First-principles data

Formula  Space group  Case  Functional  Remark  Result
clean (0001) surface of ruthenium  -  O atom (bonded to N, and to Ru of the surface) of intact adsorbed Co(CO)3(NO), adsorbate coverage of 0.99 per nm²  PBEsol ΔSCF on r²SCAN+rVV10 geometries  not checked against measurements; partly dissociated, with a bond stretched by over 18%  O 1s binding energy shift relative to O bonded to N in gas-phase Co(CO)₃(NO) (work function of the adsorbate-free surface added) -4.41 eV
SiO₂ on Si₀.₅Ge₀.₅(001) pseudomorphic to Si  -  O atom (bonded to 2 Si at 1.63 to 1.65 Å with an angle of 132°; 3.3 Å from the defect's centre; 1.8 Å into the amorphous SiO2 from the interface) at an O vacancy (charge 0; 0.4 Å into the Si0.5Ge0.5 from the interface) in a stack  r²SCAN ΔSCF on HSE06 geometries  atoms' shifts narrowly missed their lab check; one small model of the interface; the alloy is an ordered stand-in  ΔBE (O 1s, same atom, with defect minus without) 0.03 eV
hydroxylated m-HfO₂(-111) slab with 2.3 singly coordinated and 2.3 bridge-bonded OH groups per nm² of surface  -  O atom (in C8H10O2Ru; bonded to C, and to Hf of the surface) of the adsorbed product of the step Ru(dmbd)(CO)3 → Ru(dmbd)(CO)2* + CO (dmbd = 2,3-dimethylbutadiene), adsorbate coverage of 0.76 per nm²  r²SCAN ΔSCF on r²SCAN+rVV10 geometries  not checked against measurements; the product may have lower forms  core-level O 1s binding-energy shift (relative to O bonded to C in gaseous Ru(dmbd)(CO)3) -1.20 eV; initial-state part of the O 1s shift (relative to O bonded to C in gaseous Ru(dmbd)(CO)3) 0.02 eV; final-state (screening) part of the O 1s shift (relative to O bonded to C in gaseous Ru(dmbd)(CO)3) -1.22 eV
zircon-type HfSiO₄  -  defect pair of nitrogen at the oxygen position and a hydrogen interstitial, charge +2, atom: O with 1 N at 1.51 Å, 1 Si at 1.75 Å and 2 Hf at 2.42 to 2.43 Å, 1.5 Å from the defect  r²SCAN ΔSCF  such values missed their lab check  O 1s BE shift vs. pristine crystal 3.37 eV; initial-state term of ΔE_B(O 1s) (defective minus perfect crystal) 3.68 eV; final-state contribution to the O 1s core-level shift relative to the perfect crystal -0.31 eV
clean bixbyite Y₂O₃(111) surface  -  O atom (in CHO2; bonded to C, and to Y of the surface) of reacted HCOOH (split into CHO2 (on Y) and H (on O)), adsorbate coverage of 0.52 per nm²  PBEsol ΔSCF on r²SCAN+rVV10 geometries  not checked against measurements; other products may be lower; less sure, as electrons probably drifted into a level that the hole pulls down  E_B(O 1s) − E_B(O 1s, O bonded to C in HCOOH gas) -1.84 eV
A-type La₂O₃  -  defect pair of nitrogen at the oxygen position and silicon at the lanthanum position, charge -2, on the O site with 6 La at 2.73 Å, atom: O with 1 Si at 1.76 Å and 3 La at 2.51 to 2.71 Å, 1.8 Å from the defect  HSE06 ΔSCF on r²SCAN geometries  such values missed their lab check  ΔE_B(O 1s) relative to the same site in the perfect lattice 0.25 eV; O 1s binding energy minus its site-averaged value in the defect-free lattice 0.38 eV
amorphous multicomponent oxide with In, Ga and Zn cations in a mole ratio of 1:4:1  -  O atom (of a hydroxyl; neighbours Zn at 1.91 Å (which has 4 O), In at 2.18 Å (6 O); H at 0.973 Å; 0.97 Å from the defect) at interstitial H (charge +1; as a hydroxyl; nearest metals Zn at 2.4 Å, Ga at 2.6 Å, In at 2.7 Å, Ga at 2.9 Å and Ga at 3.3 Å)  r²SCAN ΔSCF  a learned potential made the glass; without the cell's charged background, about 0.2 eV higher per unit of positive charge  XPS chemical shift ΔE_b of the O 1s level relative to its mean in the defect-free film 0.77 eV
monoclinic Ga₂O₃  -  selenium at the oxygen position, charge +2, on the O site with 3 Ga at 1.84 to 1.94 Å, atom: O with 1 Se at 1.86 Å and 2 Ga at 1.94 to 2.13 Å, 1.9 Å from the defect  HSE06 ΔSCF on r²SCAN geometries  such values missed their lab check  ΔE_B(O 1s) relative to the same site in the perfect lattice 2.13 eV; O 1s binding energy minus its site-averaged value in the defect-free lattice 1.90 eV
amorphous HfO2 on amorphous InGaZn4O7  -  O atom (bonded to 1 H at 0.97 Å, 1 Zn at 1.96 Å and 1 Hf at 2.18 Å; bonded to the added H; 0.7 Å into the amorphous InGaZn4O7 from the interface) at an O vacancy with added 2 H (charge +4; 2.0 Å into the amorphous InGaZn4O7 from the interface) in a stack  PBEsol ΔSCF on HSE06 geometries  atoms' shifts narrowly missed their lab check; one small model of the interface; includes a wider rearrangement of the stack; the passivant doesn't stay bonded at the defect  ΔBE (O 1s, same atom, with defect minus without) 2.10 eV; initial-state term of ΔE_B(O 1s) relative to the same atom in the defect-free model 1.49 eV; final-state contribution to the O 1s core-level shift relative to the same atom without the defect 0.61 eV
amorphous Al2O3 on amorphous InGaZn4O7  -  O atom (bonded to 3 Zn at 1.84 to 2.28 Å and 1 In at 2.20 Å; 2.6 Å from the defect's centre; 2.8 Å into the amorphous InGaZn4O7 from the interface) at an O vacancy (charge +2; 2.2 Å into the amorphous InGaZn4O7 from the interface) in a stack  HSE06 ΔSCF  atoms' shifts narrowly missed their lab check; one small model of the interface  ΔBE (O 1s, same atom, with defect minus without) 1.17 eV
fluorinated wurtzite ZnO(10-10) with 11.9 F per nm²  -  O atom (bonded to H and C; donating an H bond to O) of intact adsorbed acetylacetone (enol), adsorbate coverage of 0.75 per nm²  HSE06 ΔSCF on r²SCAN+rVV10 geometries  not checked against measurements; the surface is metastable, as it has a lower form; at best metastable, as a reacted form is lower; a bond of the surface opens  O 1s core-level shift (CLS) vs. O bonded to H and C in gas-phase Hacac 1.54 eV
α-cristobalite SiO2(101) with 4.9 single silanols per nm²  -  O atom (in ClHO2V; bonded to V) of the adsorbed product of the step O-VOCl2* + H2O → O-VOCl(OH)* + HCl (earlier: VOCl3 binds at O-H and loses Cl as HCl), coverage 0.61 per nm²  r²SCAN ΔSCF on r²SCAN+rVV10 geometries  not checked against measurements; the product may have lower forms  E_B(O 1s) − E_B(O 1s, O bonded to V in VOCl₃ gas) -1.29 eV; initial-state component of the O 1s binding energy shift with respect to O bound to V in gaseous VOCl₃ -0.72 eV; final-state contribution to the O 1s core-level shift relative to O bonded to V in gas-phase VOCl₃ -0.57 eV
amorphous multicomponent oxide with In, Ga and Zn cations in a mole ratio of 1:3:6  -  O atom (neighbours Ga at 1.84 Å (which has 4 O), Zn at 1.93 Å (4 O), In at 2.21 Å (6 O); 3.0 Å from the defect) at an O vacancy (charge +2; the missing O was bonded to 1 Ga and 3 Zn; nearest metals Zn at 2.0 Å, Zn at 2.0 Å, Ga at 2.2 Å, Zn at 2.8 Å and Ga at 3.0 Å)  r²SCAN ΔSCF  not checked against measurements; a learned potential made the glass; includes a lasting rearrangement of the glass; without the cell's charged background, about 0.2 eV higher per unit of positive charge  XPS chemical shift ΔE_b of the O 1s level relative to its mean in the defect-free film -0.44 eV
amorphous In-Ga oxide (In:Ga = 1:5)  -  O atom (of those within 4 Å) whose 1s level changes most at an O vacancy (charge +2)  LAK ΔSCF on r²SCAN geometries  not checked against measurements; a learned potential made the glass; without the cell's charged background, about 0.2 eV higher per unit of positive charge; some sites aren't minima in HSE06; most sites include a lasting rearrangement of the glass  average O 1s BE shift for the 6 sites with 1 In and 2 Ga nearest neighbors (vs. the O mean in the defect-free film) 0.27 eV
amorphous Ga-Zn oxide (Ga:Zn = 2:1)  -  O atom (of those within 4 Å) whose 1s level changes most at an O vacancy holding one H (charge +1)  r²SCAN ΔSCF  not checked against measurements; a learned potential made the glass; without the cell's charged background, about 0.2 eV higher per unit of positive charge; some sites include a lasting rearrangement of the glass  site-averaged O 1s CLS (25 sites, site BE minus mean O BE in the defect-free film) 0.23 eV; XPS binding-energy shift of O 1s from the oxygen average in the defect-free film (lowest value among 25 sites) -0.85 eV; O 1s BE shift vs. the defect-free film's O mean (highest of 25 sites) 1.15 eV; average O 1s BE shift for the 7 sites with 2 Ga and 1 Zn nearest neighbors (vs. the O mean in the defect-free film) -0.04 eV; average O 1s BE shift for the 3 sites with 2 Ga and 2 Zn nearest neighbors (vs. the O mean in the defect-free film) 0.50 eV; O 1s XPS binding-energy shift from the element's average in the defect-free film (mean over the 8 sites 3-fold coordinated by Ga) 0.67 eV
bare θ-TaN(0001), ending in Ta  -  O atom (bonded to 3 Ta of the surface) of reacted HCOOH (split into CH2O (on Ta) and O (on Ta)), adsorbate coverage of 1.12 per nm²  RPBE ΔSCF on r²SCAN+rVV10 geometries  not checked against measurements; the surface is metastable, as it has a lower form; other products may be lower  O 1s binding energy shift relative to O bonded to C in gas-phase HCOOH (work function of the adsorbate-free surface added) -3.36 eV
hydroxylated α-Al2O3(0001), with 15.3 bridging OH per nm²  -  O atom (in C4H10AlO4; bonded to 2 O) of the adsorbed product of the step O-AlMe(OiPr)* + O3 → O-AlMe(OCMe2-OOOH)* (earlier: AlMe2(OiPr) monomer binds at O-H and loses Me as CH4), coverage 0.73 per nm²  PBEsol ΔSCF on r²SCAN+rVV10 geometries  not checked against measurements; the product may have lower forms; less sure, as electrons probably drifted into a level that the hole pulls down  O 1s XPS binding-energy shift relative to O bonded to 2 O in O₃ gas -8.33 eV
a-InZnO (In:Zn = 1:1)  -  O atom (neighbours Zn at 2.03 Å (which has 4 O), In at 2.18 Å (4 O), In at 2.42 Å (5 O), In at 2.42 Å (6 O); 2.07 Å from the defect) at an O vacancy (charge +2; the missing O was bonded to 1 In and 2 Zn; nearest metals Zn at 2.0 Å, Zn at 2.1 Å, In at 2.2 Å, Zn at 3.4 Å and Zn at 3.6 Å)  HSE06 ΔSCF on r²SCAN geometries  not checked against measurements; a learned potential made the glass; without the cell's charged background, about 0.2 eV higher per unit of positive charge  XPS chemical shift ΔE_b of the O 1s level relative to its mean in the defect-free film 0.23 eV
a-GaZnO (Ga:Zn = 1:1)  -  O atom (neighbours Ga at 1.86 Å (which has 4 O), Ga at 1.93 Å (4 O), Ga at 1.97 Å (4 O); 1.86 Å from the defect) at an O vacancy (charge +2; the missing O was bonded to 2 Ga and 1 Zn; nearest metals Ga at 2.0 Å, Ga at 2.4 Å, Zn at 2.7 Å, Ga at 3.5 Å and Ga at 3.7 Å)  r²SCAN ΔSCF  not checked against measurements; a learned potential made the glass; without the cell's charged background, about 0.2 eV higher per unit of positive charge  XPS chemical shift ΔE_b of the O 1s level relative to its mean in the defect-free film 0.86 eV
4H-SiC  P6₃mc, No. 186  defect pair of magnesium at the silicon position and an oxygen interstitial, 4H polytype, charge -2, on the Si site with 4 C at 1.88 to 1.89 Å and the C site with 4 Si at 1.88 to 1.90 Å, atom: O with 1 C at 1.42 Å, 1 Si at 1.60 Å and 1 Mg at 1.89 Å, part of the defect  HSE06 ΔSCF on r²SCAN geometries  such values missed their lab check  ΔE_B(O 1s) relative to O_C (q = +2) -3.35 eV
monoclinic HfO2(010) between Mo(110) electrodes with 5.6 more O per nm²  -  O atom (bonded to 1 Hf at 1.97 Å and 2 Mo at 2.00 to 2.08 Å; 4.1 Å from the defect's centre; 1.2 Å outside the electrode's outer plane) at Al on Hf's site (3.3 Å into the monoclinic HfO2(010) from the electrode's outer plane) in a stack  r²SCAN ΔSCF  atoms' shifts narrowly missed their lab check; one small model of the interface; atoms move off their sites  ΔBE (O 1s, same atom, with defect minus without) 0.39 eV
HfO2 on Si(001)  -  O atom (bonded to 1 Si at 1.64 Å and 1 Hf at 2.02 Å with an angle of 140°; 4.0 Å from the defect's centre; 0.8 Å into the amorphous HfO2 from the interface) at a Si dangling bond (backed by three Si) with N in place of the Si (charge 0; 1.2 Å into the Si from the interface) in a stack  r²SCAN ΔSCF on HSE06 geometries  atoms' shifts narrowly missed their lab check; one small model of the interface  O 1s binding energy shift relative to the average inside the defect-free amorphous HfO₂ 0.33 eV
orthorhombic Hf₀.₅Zr₀.₅O₂ slab between the (111) surfaces of two TiN electrodes  -  O atom (bonded to 1 Zr at 2.02 Å and 3 Ti at 2.09 to 2.11 Å; 3.0 Å from the defect's centre; 1.1 Å outside the electrode's outer plane that the polarization points towards) at interstitial N (1.4 Å outside the electrode's outer plane that the polarization points towards) in a stack  PBEsol ΔSCF on r²SCAN geometries  atoms' shifts narrowly missed their lab check; one small model of the interface; the stack's own moments are left out  ΔBE (O 1s, same atom, with defect minus without) -0.09 eV; initial-state term of ΔE_B(O 1s) relative to the same atom in the defect-free model -0.13 eV; final-state contribution to the O 1s core-level shift relative to the same atom without the defect 0.04 eV
amorphous Ga-Zn oxide (Ga:Zn = 5:1)  -  O atom (of a hydroxyl; neighbours Ga at 1.91 Å (which has 4 O), Zn at 1.98 Å (4 O), Zn at 2.24 Å (5 O); H at 1.005 Å; 1.01 Å from the defect) at an O vacancy holding two H (charge +2; as one H on metal and a hydroxyl; the missing O was bonded to 3 Ga; nearest metals Ga at 1.8 Å, Ga at 1.8 Å, Ga at 2.5 Å, Ga at 3.3 Å and Ga at 3.4 Å)  r²SCAN ΔSCF  a learned potential made the glass; without the cell's charged background, about 0.2 eV higher per unit of positive charge  XPS chemical shift ΔE_b of the O 1s level relative to its mean in the defect-free film 1.31 eV
amorphous multicomponent oxide with In, Ga and Zn cations in a mole ratio of 3:2:1  -  O atom (of a hydroxyl; neighbours Ga at 2.04 Å (which has 5 O), In at 2.23 Å (6 O), In at 2.32 Å (6 O); H at 0.969 Å; 0.97 Å from the defect) at interstitial H (charge -1; as a hydroxyl; nearest metals Ga at 2.5 Å, In at 2.7 Å, In at 2.9 Å, In at 2.9 Å and In at 3.0 Å)  r²SCAN ΔSCF  a learned potential made the glass; it may ionize in a larger cell; metals trap two of the electrons, and in HSE06 such forms are almost never as stable as charge +1; includes a lasting rearrangement of the glass; without the cell's charged background, about 0.2 eV higher per unit of positive charge  XPS chemical shift ΔE_b of the O 1s level relative to its mean in the defect-free film 1.75 eV
SiO₂-covered Si(001)  -  O atom (bonded to 1 Si at 1.62 Å and 1 Sb at 1.98 Å with an angle of 135°; bonded to the added Sb; 1.7 Å into the amorphous SiO2 from the interface) at a Si dangling bond (backed by three O) with Sb in place of the Si (charge 0; 3.0 Å into the amorphous SiO2 from the interface) in a stack  r²SCAN ΔSCF on HSE06 geometries  atoms' shifts narrowly missed their lab check; one small model of the interface  ΔBE (O 1s, same atom, with defect minus without) -0.87 eV
amorphous multicomponent oxide with In, Ga and Zn cations in a mole ratio of 10:1:1  -  O atom (neighbours Ga at 1.87 Å (which has 4 O), Ga at 1.88 Å (4 O), In at 2.07 Å (4 O)), non-defective cell, melt-quench realization 6  LAK ΔSCF on r²SCAN geometries  not checked against measurements; a learned potential made the glass  XPS chemical shift ΔE_b of the O 1s level relative to its mean in the defect-free film 1.25 eV
amorphous multicomponent oxide with In, Ga and Zn cations in a mole ratio of 4:1:1  -  O atom (neighbours Ga at 1.94 Å (which has 3 O), In at 2.05 Å (4 O), In at 2.30 Å (6 O), In at 2.33 Å (6 O); 3.17 Å from the defect) at an O vacancy holding one H (charge -1; as H on metal; the missing O was bonded to 2 In, 1 Ga and 1 Zn; nearest metals In at 1.7 Å, Ga at 1.8 Å, Zn at 2.3 Å, In at 2.5 Å and Zn at 3.8 Å)  r²SCAN ΔSCF  not checked against measurements; a learned potential made the glass; metals trap two of the electrons, and in HSE06 such forms are almost never as stable as charge +1; without the cell's charged background, about 0.2 eV higher per unit of positive charge  XPS chemical shift ΔE_b of the O 1s level relative to its mean in the defect-free film 0.20 eV
amorphous In-Ga-Zn oxide (In:Ga:Zn = 2:3:1)  -  O atom (of a hydroxyl; neighbours Ga at 1.86 Å (which has 4 O), In at 2.11 Å (6 O); H at 1.023 Å; 1.02 Å from the defect) at interstitial H (charge +1; as a hydroxyl; nearest metals Ga at 2.3 Å, In at 2.6 Å, In at 2.7 Å, In at 2.9 Å and In at 2.9 Å)  r²SCAN ΔSCF  a learned potential made the glass; without the cell's charged background, about 0.2 eV higher per unit of positive charge  XPS chemical shift ΔE_b of the O 1s level relative to its mean in the defect-free film 0.88 eV
monoclinic ZrO₂  P2₁/c, No. 14  defect pair of calcium at the zirconium position and tantalum at the zirconium position, charge -1, atom: O with 1 Ta at 1.86 Å, 1 Zr at 2.16 Å and 1 Ca at 2.26 Å, 1.9 Å from the defect  HSE06 ΔSCF on r²SCAN geometries  such values missed their lab check  ΔE_B(O 1s) relative to the same site in the perfect lattice 0.08 eV; O 1s binding energy minus its site-averaged value in the defect-free lattice -0.17 eV
clean (100) surface of copper  -  O atom (in CO; bonded to C) of reacted Mo(CO)6 (split into C5MoO5 (on Cu) and CO (on Cu)), adsorbate coverage of 0.99 per nm²  RPBE ΔSCF on r²SCAN+rVV10 geometries  not checked against measurements; other products may be lower  O 1s XPS chemical shift (work function of the adsorbate-free surface added) from O bound to C in gas-phase molybdenum hexacarbonyl -4.42 eV
amorphous Al₂O₃ film on amorphous In₃GaZn₂O₈  -  O atom (bonded to 1 Al at 1.73 Å, 1 Zn at 1.94 Å and 1 In at 2.06 Å; 2.8 Å from the defect's centre; 0.2 Å into the amorphous In3GaZn2O8 from the interface) at an O vacancy with added H (charge +1; 0.8 Å into the amorphous In3GaZn2O8 from the interface) in a stack  HSE06 ΔSCF  atoms' shifts narrowly missed their lab check; one small model of the interface  O 1s binding energy shift relative to the average inside the defect-free amorphous In₃GaZn₂O₈ 0.94 eV